Simulation summary

## capacitor at V = 0 (film: wurtzite Al$_{0.75}$Y$_{0.25}$N (0001), both electrodes: TaC (111) with C termination), 8 cation planes thick, ordered alloy with zigzag chains of the rarer cation, rock-salt TaC strained to fit the film, abrupt single-domain model
TASK on r²SCAN+rVV10 geometries results
remark: not checked against measurements; the electrode is strained by up to 6.2%
out-of-plane electric field in the film (negative if it opposes the polarization): 5.9 MV/cm

## Pca2_1 Hf$_{0.5}$Zr$_{0.5}$O$_{2}$(111) ferroelectric capacitor with Ir(111) electrodes under short-circuit boundary conditions, 6 cation planes thick, ordered alloy, fcc Ir strained to fit the film, abrupt single-domain model, polarization counted from cubic fluorite, with 1/2 N added for each outermost cation at its top interface, polarized toward the top interface
LDA on r²SCAN+rVV10 geometries results
remark: not checked against measurements
out-of-plane electric field in the film (negative if it opposes the polarization): 1.0 MV/cm

## a shorted capacitor of polar (Pca21) Hf0.5Zr0.5O2 (001) between W(110) electrodes, 8 cation planes thick, ordered alloy, at -2% biaxial strain, bcc W strained to fit the film, abrupt single-domain model, polarization counted from cubic fluorite
TASK on r²SCAN+rVV10 geometries results
remark: not checked against measurements
out-of-plane electric field in the film (negative if it opposes the polarization): 2.4 MV/cm

## shorted FeCAP made of (001)-oriented Pca21 Hf$_{0.5}$Zr$_{0.5}$O$_{2}$ and Mo(110) electrodes, 8 cation planes thick, ordered alloy, bcc Mo strained to fit the film, abrupt single-domain model, polarization counted from cubic fluorite, with 1/2 O added for each outermost cation at its top interface, polarized away from the top interface
r²SCAN+rVV10 results
remark: not checked against measurements
out-of-plane electric field in the film (negative if it opposes the polarization): 0.7 MV/cm

## capacitor at V = 0 (film: wurtzite Al$_{0.67}$Sc$_{0.33}$N (0001), both electrodes: TiN (111) with Ti termination), 8 cation planes thick, ordered alloy with zigzag chains of the rarer cation, rock-salt TiN strained to fit the film, abrupt single-domain model, with Pt in place of the metal of the electrode's first plane at its top interface, polarized away from the top interface
LDA on r²SCAN+rVV10 geometries results
remark: not checked against measurements; the electrode is strained by up to 5.6%; an electrode reconstructed
out-of-plane electric field in the film (negative if it opposes the polarization): -0.2 MV/cm

## polar o-phase (Pca21) Hf$_{0.5}$Zr$_{0.5}$O$_{2}$(001) with RuAl(110) top and bottom contacts shorted together, 8 cation planes thick, ordered alloy, CsCl-type RuAl strained to fit the film, abrupt single-domain model, polarization counted from cubic fluorite
TASK on r²SCAN+rVV10 geometries results
remark: not checked against measurements
out-of-plane electric field in the film (negative if it opposes the polarization): 0.3 MV/cm

## a shorted capacitor of polar (Pca21) ZrO2 (001) between Al(111) electrodes, 8 cation planes thick, fcc Al strained to fit the film, abrupt single-domain model, polarization counted from cubic fluorite
self-consistent HSE06 on r²SCAN+rVV10 geometries results
remark: not checked against measurements; the electrode is strained by up to 6.5%; a hybrid is unreliable in the metal
out-of-plane electric field in the film (negative if it opposes the polarization): 1.5 MV/cm

## a shorted capacitor of wurtzite Al0.67Sc0.33N (0001) between W(110) electrodes, 8 cation planes thick, ordered alloy with zigzag chains of the rarer cation, bcc W strained to fit the film, abrupt single-domain model, with 1/3 N added for each outermost cation at its top interface, polarized toward the top interface
TASK on r²SCAN+rVV10 geometries results
remark: not checked against measurements
out-of-plane electric field in the film (negative if it opposes the polarization): 3.9 MV/cm